Computed values

Q: What does SevenNet-0 (machine-learned potential) give for Hf substituting for Sc in C15 ScAl2 [Fd-3m] (1 in 8)?
A: The substitutional energy is 0.1 eV.

Task: estimate the PET-OMAD-S (machine-learned potential) result for a La dopant on a Ba site in Ba$_2$CuO$_3$ [Immm] (1 out of 10).
Answer: substitutional energy -0.3 eV

Q: What does r2SCAN+SOC give for Bi substituting for Ge (site 1 of 3) in Ge5Si7 [P2] (1 in 10)?
A: The substitutional energy is 1.7 eV.

Q: What does PBEsol give for a Cs dopant on a Rb site in RbAgC$_2$ [P4/mmm] (1 out of 8)?
A: The substitutional energy is 0.0 eV.